Computed values

Calculations on electron-impact ion-pair formation from gas-phase GeF2Br2 giving GeF2Br⁺ and Br⁻ with B2GP-PLYP-D3(BJ)//ωB97X-D3(BJ) (remark: not checked against measurements) yield an Eth (thermochemical, 0 K) of 9.18 eV.
Calculations on Ni dissolved in hexagonal Si3Ti5 (P63/mcm) (rich limits set by the pure elements or spontaneous vacancies, ignoring other compounds) with r2SCAN (remark: not checked against measurements; a lower electronic state may exist) yield a Q_int (equilibrium, Ti-rich, from the most stable site) of 1.20 eV and a Q_int (equilibrium, Si-rich, from the most stable site) of 1.06 eV.
With harmonic transition-state theory on rev-vdW-DF2, we obtain for the H-transfer step from adsorbed C2H6 to the Ni(111) surface, C2H6* → C2H5* + H* (remark: this method missed its lab check on barriers) a log10 kf(200 °C) in s⁻¹ of 5.2, a log10 kf(300 °C) in s⁻¹ of 6.3, a log10 kf(400 °C) in s⁻¹ of 7.1, a log10 of the backward rate constant in site⁻¹ s⁻¹ at 300 °C and unit coverages of 7.6 and a log10 of the probability of reaction per surface impingement from the gas at 300 °C of -5.7.
Calculations on the reaction Ru(EtCp)2 → C14H17Ru* + H* (by C-H scission, on the surface's metal atoms; Ru(EtCp)2 = bis(ethylcyclopentadienyl)ruthenium) at a full inhibitor layer of dichlorodimethylsilane (bound by SiMe2Cl2 → SiC2H6Cl* + Cl*; 1.7 per nm²), less one molecule per cell, on bare TiN(100) (1.78 nm² cell, gas at 10 Pa) with transition-state theory on rev-vdW-DF2//r2SCAN+rVV10 (remark: not checked against measurements; assumes that the H is carried off; from a constrained structure, not a true saddle; its electronic state is in doubt; other bonds change too; with estimated vibrations) yield a log10 of the net turnover frequency in s⁻¹ at 150 °C, neglecting competing reactions of 0.3, a log10 of the net turnover frequency in s⁻¹ at 250 °C, neglecting competing reactions of 0.1 and a log10 of the net turnover frequency in s⁻¹ at 350 °C, neglecting competing reactions of -0.1.
With transition-state theory on HSE06-D3(BJ)//r2SCAN+rVV10, we obtain for the reaction O-H* + MoO2Cl2 → O-MoO2Cl* + HCl at a full inhibitor layer of aniline (bound by aniline + OH* → C6H6N* + H2O; 4.2 per nm²) on amorphous HfO2 film surface with an areal OH density of 6.7/nm² (1.19 nm² cell, gas at 10 Pa) (remark: not checked against measurements; an unconfirmed saddle; one patch of a glass that a learned potential made; with estimated vibrations) a log10 of the net turnover frequency in s⁻¹ at 250 °C, neglecting competing reactions of -4.0, a log10 of the net turnover frequency in s⁻¹ at 400 °C, neglecting competing reactions of -3.5 and a log10 of the net turnover frequency in s⁻¹ at 550 °C, neglecting competing reactions of -3.2.
Calculations on splitting of chemisorbed AlH2Br into adsorbed AlHBr and a hydrogen adatom on Al-terminated Al3Ta(110) with rev-vdW-DF2 (remark: this method puts whole depositions too far uphill) yield an energy of reaction with all species adsorbed separately of 0.70 eV.
Calculations on tetragonal PbTi0.500Zr0.500O3 with a 180° domain wall parallel to (100) (one random arrangement of 180 sites) with r2SCAN+rVV10 (remark: not checked against measurements; the walls aren't all flat) yield a domain wall energy of 126 mJ/m² and a mean barrier for sideways motion of the flat domain wall by one step of 30 mJ/m².
Calculations on N,N-dimethylaniline adsorbed on clean (110) facet of Mo (1.12 nm² cell, gas at 10 Pa) with transition-state theory on r2SCAN+rVV10 yield a log10 of the equilibrium fractional coverage by the intact molecule at 250 °C, ignoring reactions of 0.0.
With HSE06 on r2SCAN+rVV10 geometries, we obtain for a free-standing ZrO2 slab (parent phase: tetragonal P42/nmc, orientation: (110), cation layers: 6) (indexed on a 3.6 × 3.6 × 5.2 Å cell, with 1 H2O taken up on each face per 26 Å² cell) (remark: not checked against measurements; it may have no barrier to the lower form; sensitive to the arrangement of H; only metastable; the k-mesh can miss a band edge) an ionization potential (IP) at the face with the higher vacuum level of 7.57 eV, an ionization potential (IP) at the face with the lower vacuum level of 7.48 eV, an electron affinity χ on the side with the higher vacuum level of 2.20 eV, an E_vac − E_CBM on the side where the vacuum level is lower of 2.10 eV and a theoretical Eg (counting any surface states) of 5.37 eV.
With optB88-vdW//r2SCAN+rVV10, we obtain for the reaction Mo(CO)6 → Mo(CO)5* + CO* (with further changes of bonds) on bare C54-TiSi2(001) (1.57 nm² cell) (remark: r2SCAN+rVV10 missed its lab check on barriers; includes a rearrangement of the surface; other bonds change too; the adsorbed molecule has a nearly broken bond; the slab has a lower form) a reaction barrier from the adsorbed state of 0.42 eV.
Calculations on an O atom (bonded to 1 In, 1 Ga and 2 Zn; 2.70 Å from the defect) at interstitial H (charge -1; as H on metal; nearest metals Zn at 1.7 Å, Ga at 1.7 Å, Zn at 2.7 Å, Ga at 3.2 Å and Ga at 3.2 Å) in am-InGaZnO4 with HSE06 on r2SCAN geometries (remark: such values missed their lab check; a learned potential made the glass; usually not the lowest form at this charge) yield a C_Q(¹⁷O) of 1.36 MHz.
With HSE06, we obtain for Mg substituting for In, with H added, near the a-HfO2/a-In2O3 interface (3.0 Å into the amorphous In2O3 from interface 1) (remark: one site in one model; includes a wider rearrangement of the stack; not checked against measurements) an energy released on binding a free H atom, with the defect in charge state +1 both before and after of 4.28 eV.
With LAK ΔSCF on r2SCAN geometries, we obtain for a Ga atom (with a share of the trapped electrons; neighbours O at 1.89, 1.93 and 1.96 Å; nearest metal In at 2.83 Å; 1.55 Å from the defect) at an O vacancy (charge 0; the missing O was bonded to 1 In, 2 Ga and 1 Zn; nearest metals Ga at 1.5 Å, In at 1.9 Å, Zn at 2.0 Å, Ga at 2.4 Å and In at 3.2 Å) in amorphous In-Ga-Zn-O (In:Ga:Zn = 2:1:3) (remark: not checked against measurements; a learned potential made the glass) a Ga 2p XPS binding energy shift vs. the mean over Ga atoms in the defect-free film of -0.52 eV.
Calculations on a regular Si-Si bond near the SiO2/strained-Si0.5Ge0.5(001) interface (lattice-matched in plane to Si) (1.6 Å into the Si0.5Ge0.5 from interface 1, total charge 0, reaction: among the atoms of Si-Si + H2O, a step that breaks Si-Si and O-H and forms Si-O, Si-H and Si-O) with HSE06 (remark: one path at one site in one model; a more direct path may be much lower; not checked against measurements) yield a transition-state energy, ETS, with the bare neutral site and H2O in the gas phase as the energy zero of 2.48 eV.
Calculations on the reaction P2* → 2 P* on Ni-terminated δ-Ni2Si(100) (axes b < a < c) with harmonic transition-state theory on RPBE//rev-vdW-DF2 (remark: the saddle has no imaginary mode on a rigid slab; the barrier may be too low, as DFT didn't follow the whole path) yield a log10 kf(200 °C) in s⁻¹ of 11.3, a log10 kf(300 °C) in s⁻¹ of 11.6 and a log10 kf(400 °C) in s⁻¹ of 11.8.
With RPBE, we obtain for a lone molybdenum atom on ruthenium (0001) carrying 25% of a monolayer of carbon (remark: not checked against measurements; the added element's arrangement is assumed) an activation energy for adatom hopping along the easiest direction of 0.527 eV.
Calculations on the reaction O-H* + CoCp2 → O-Co(C5H5)* + CpH (CoCp2 = bis(cyclopentadienyl)cobalt) on methylated amorphous SiO2 (a model of SiOCH), with 2.8 Si-CH3 and 1.4 OH per nm² (1.45 nm² cell) with r2SCAN+rVV10 (remark: not checked against measurements; one patch of a glass that a learned potential made; the slab may have a lower form) yield a reaction energy with the products still adsorbed, referenced to the separated reactants of -0.44 eV and a reaction energy from the separated reactants to the separated products, with the surface annealed of 0.68 eV.
With ωB97M-V//ωB97X-D3(BJ), we obtain for gaseous SiF(NHtBu) (name: (tert-butylamido)fluorosilicon) (remark: not checked against measurements) an adiabatic ionization energy (AIE) of 8.74 eV.
Calculations on the aqueous conversion of [Cu(C6H4NO2)(H2O)4]⁺ (octahedral, doublet, ligand bound by 1 carboxyl O and 1 ring N) to [Cu(C6H4NO2)(H2O)2]⁺ (square planar, doublet, ligand bound by 1 carboxyl O and 1 ring N) (balanced by liquid water; ligand, in any protonation state: picolinate) with ωB97M-V/SMD//B3LYP-D4 with no outer waters (remark: not checked against measurements) yield a ΔG°(25 °C) of 12.0 kJ/mol.
With ωB97M(2)//PBE0-D3(BJ), we obtain for the gas-phase reaction Ga(acac)3 + NH3 → Ga(NH2)(acac)2 + Hacac (acac: acetylacetonato) (remark: not checked against measurements) a ΔH_298K for the reaction of 90.8 kJ/mol.
With PBE0-D3(BJ)//ωB97X-D3(BJ), we obtain for fragmentation of a free Cu(NH2) molecule into Cu⁺ + NH2⁻ by inelastic electron scattering (remark: not checked against measurements) an Eth (thermochemical, 0 K) of 9.84 eV.
Calculations on interstitial O near the interface of amorphous SiO2 on amorphous InGaZnO4 (1.7 Å into the amorphous InGaZnO4 from interface 2, bonded to 1 O at charge +2, bonded to 1 Ga + 1 In + 1 Zn at charge -2) with HSE06 (remark: one site in one model; one charge is only metastable; the glass itself may hold the carrier; not converged with the cell's size; this method missed its lab check) yield a (0/-1) charge transition level above the VBM of amorphous InGaZnO4 of 2.68 eV, a CTL (0/-1) depth below the a-InGaZnO4 CBM of -0.05 eV, a (0/-1) charge transition level above the VBM of amorphous SiO2 of 3.84 eV and a CTL (0/-1) depth below the a-SiO2 CBM of 3.63 eV.
Calculations on the gas-phase reaction In(acac)3 + H2O → In(OH)(acac)2 + Hacac (acac: acetylacetonato) with ωB97M(2)//PBE0-D3(BJ) (remark: not checked against measurements) yield a ΔH_298K for the reaction of 84.5 kJ/mol.
With PBEsol, we obtain for F on O's site next to a vacancy of O in hexagonal La2O3 (P-3m1) (in the lowest form on its migration path) (remark: the pair may not be bound; a rival form or path lies close; not checked against measurements) a lowest principal elastic dipole moment at charge +3 and EF = Ev (positive sign: defect expands the lattice) of 5.2 eV, a middle of the three eigenvalues of the elastic dipole P, charge state q = +3, Fermi level pinned at the VBM, P > 0 for expansion of 6.2 eV and a highest elastic dipole principal value for the defect with charge +3, Fermi level at the top of the valence band (expansion positive) of 6.2 eV.